Crystal	Space group	Case	Method	Remark	Result	measured
HgZn3Se4	P-4m2	-	DFT-PBEsol	-	ρ$_{calc}$ 6.183 g/cm^3; mean distance to the closest neighbouring atom 2.472 Å; unit-cell edge length a 4.060 Å; cell parameter along the c axis 11.61 Å; ⟨d⟩ from the Hg site to its 4 NNs 2.638 Å	-
MgNiGe2	Cmcm	-	DFT (r2SCAN)	-	ρ$_{calc}$ 5.775 g/cm^3; mean distance to the closest neighbouring atom 2.463 Å; unit-cell edge length a 3.834 Å; length of lattice vector b 18.20 Å; cell parameter along the c axis 3.763 Å; ⟨d⟩ from the Mg site to its 15 NNs 3.100 Å	-
GaAl3BSb5	R3m	-	DFT (r2SCAN)	-	ρ$_{calc}$ 4.696 g/cm^3; mean distance to the closest neighbouring atom 2.555 Å; unit-cell edge length a 4.244 Å; cell parameter along the c axis 52.38 Å; mean first-shell distance ⟨R⟩ for the Sb site 2.603 Å	-
CsH$_{2}$PO$_{4}$	Fdd2, #43	-	hybrid DFT (HSE06)	-	ρ$_{calc}$ 3.163 g/cm^3; mean distance to the closest neighbouring atom 1.466 Å; unit-cell edge length a 10.93 Å; length of lattice vector b 11.39 Å; cell parameter along the c axis 7.753 Å; ⟨d⟩ from the Cs site to its 8 NNs 3.217 Å	CsH2PO4 (monoclinic, P21/m): density 3.2 g/cm³
Ba2Au4Sn2SeS5Te2	P1	-	DFT-PBEsol	-	ρ$_{calc}$ 6.696 g/cm^3; mean distance to the closest neighbouring atom 2.504 Å; unit-cell edge length a 6.754 Å; length of lattice vector b 7.928 Å; cell parameter along the c axis 8.326 Å; mean first-shell distance ⟨R⟩ for the Au site 2.762 Å	-
RuCu$_{3}$Ti$_{5}$	I-4m2, #119	-	DFT (r2SCAN)	-	ρ$_{calc}$ 5.835 g/cm^3; mean distance to the closest neighbouring atom 2.427 Å; unit-cell edge length a 4.178 Å; cell parameter along the c axis 17.32 Å; mean first-shell distance ⟨R⟩ for the Ti site 2.782 Å	-
YSe	F-43m, #216	-	DFT (r2SCAN)	-	ρ$_{calc}$ 4.305 g/cm^3; mean distance to the closest neighbouring atom 2.760 Å; unit-cell edge length a 6.374 Å; d$_{min}$(Y–any atom) 2.760 Å	-
MgPb$_{3}$TeSe$_{3}$	Pm, #6	-	DFT-PBEsol	-	ρ$_{calc}$ 7.537 g/cm^3; mean distance to the closest neighbouring atom 2.918 Å; unit-cell edge length a 7.452 Å; length of lattice vector b 4.255 Å; cell parameter along the c axis 7.464 Å; β (conventional cell) 109.9 deg	-
NaSrSnBiO$_{6}$	F-43m, #216	-	DFT (r2SCAN)	-	ρ$_{calc}$ 6.457 g/cm^3; mean distance to the closest neighbouring atom 2.207 Å; unit-cell edge length a 8.191 Å; ⟨d⟩ from the Sn site to its 6 NNs 2.031 Å	-
Cr$_{6}$InP	Pm-3, #200	-	DFT (r2SCAN)	-	ρ$_{calc}$ 7.713 g/cm^3; unit-cell edge length a 4.619 Å	-
MnPd	P4/mmm	at 12 GPa	DFT-PBEsol	not the ground state	ρ$_{calc}$ 9.914 g/cm^3; mean distance to the closest neighbouring atom 2.617 Å; minimum first-shell coordination distance d$_{min}$ of Mn 2.617 Å; ΔV/V$_{0}$ -6.273 %	-
C$_{16}$H$_{8}$Br$_{2}$As$_{2}$O$_{2}$	P2$_{1}$/c, #14	-	HSE06+D3	doubtful: the cells may differ in a second way, such as a distortion that only some of them made, so their differences needn't come from the stated change	ρ$_{calc}$ 2.424 g/cm^3; mean distance to the closest neighbouring atom 1.275 Å; unit-cell edge length a 12.01 Å; length of lattice vector b 4.605 Å; cell parameter along the c axis 14.44 Å; β (conventional cell) 111.6 deg	-